Formula & Symmetry & Case & Method & Remark & Result \\
\hline
Rb4NiO4 & C2/m & - & MS1 & - & density of states within about 0.4 eV of the Fermi level 0.214 states/eV per atom; spin polarisation near the Fermi level -62.70 %; largest spin moment on one atom 0.961 μB \\
LaNi$_{3}$GaB & P$\bar{3}$1m & - & BEEF-vdW & - & density of states within about 0.4 eV of the Fermi level 0.652 states/eV per atom \\
ZrMn$_{6}$GaSn$_{5}$ & P$\bar{6}$m2 & - & r2SCAN+rVV10 & - & density of states within about 0.4 eV of the Fermi level 0.649 states/eV per atom; spin polarisation near the Fermi level -39.84 %; largest spin moment on one atom 3.705 μB \\
Mn4ZnN3 & P63/mmc & Al substituting for Zn, 25% Al & DFT-r2SCAN & - & density of states within about 0.4 eV of the Fermi level 0.531 states/eV per atom; spin polarisation near the Fermi level 17.23 %; net spin moment of the cell 43.73 μB; largest spin moment on one atom 3.112 μB \\
Li$_{8}$NbO$_{6}$ & R$\bar{3}$ & S at the O position ($\mathrm{S_{O}}$), 16.7% S-doped & DFT-r2SCAN & doubtful: a missing or small moment may come from starting with too little spin, or none & density of states within about 0.4 eV of the Fermi level 0.282 states/eV per atom \\
Ti$_{2}$Pd$_{3}$In & P$\bar{3}$m1 & Sc at the Ti position ($\mathrm{Sc_{Ti}}$) (next to 3 In, 8 Pd and 3 Ti), on 1 of 12 sublattice sites & DFT (LDA) & - & density of states within about 0.4 eV of the Fermi level 0.961 states/eV per atom \\
RuWO$_{5}$ & Amm2 & - & optB88-vdW & - & density of states within about 0.4 eV of the Fermi level 0.261 states/eV per atom \\
Hf$_{5}$Te$_{4}$ & I4/m & La at the Hf position ($\mathrm{La_{Hf}}$) (13-fold site), 20% La-doped & DFT-HSE06 & - & density of states within about 0.4 eV of the Fermi level 0.607 states/eV per atom \\
BaAuO$_{2}$ & P6$_{3}$/mmc & S at the O position ($\mathrm{S_{O}}$), on 1 of 16 sublattice sites & DFT-PBEsol & - & density of states within about 0.4 eV of the Fermi level 1.074 states/eV per atom \\
Ag$_{3}$SnSe$_{4}$ & I$\bar{4}$2m & Cd at the Ag position ($\mathrm{Cd_{Ag}}$) (site 2 of 2), on 1 of 12 sublattice sites & DFT-HSE06 & - & density of states within about 0.4 eV of the Fermi level 0.440 states/eV per atom \\
Zr$_{3}$C$_{2}$ & R$\bar{3}$m & neutral interstitial H atom ($\mathrm{H_{i}}$), 35-site supercell & HISS & - & density of states within about 0.4 eV of the Fermi level 0.399 states/eV per atom \\
Ca$_{6}$Pt$_{5}$Au & Immm & - & BEEF-vdW & - & density of states within about 0.4 eV of the Fermi level 0.229 states/eV per atom \\
Na$_{2}$LiAu$_{3}$ & P6$_{3}$/mmc & K at the Na position ($\mathrm{K_{Na}}$), on 1 of 12 sublattice sites & DFT-r2SCAN & - & density of states within about 0.4 eV of the Fermi level 0.242 states/eV per atom \\
LaYIn$_{6}$ & P4/mmm & Tl at the In position ($\mathrm{Tl_{In}}$) (next to 8 In, 2 La and 2 Y), on 1 of 24 sublattice sites & DFT-PBEsol & - & density of states within about 0.4 eV of the Fermi level 0.458 states/eV per atom \\
LaAg$_{2}$CdIn & P4/mmm & - & optB86b-vdW & - & density of states within about 0.4 eV of the Fermi level 0.725 states/eV per atom \\
V5Mo & P-3m1 & neutral V-on-Mo antisite, 36-atom cell & DFT (LDA) & - & density of states within about 0.4 eV of the Fermi level 1.458 states/eV per atom \\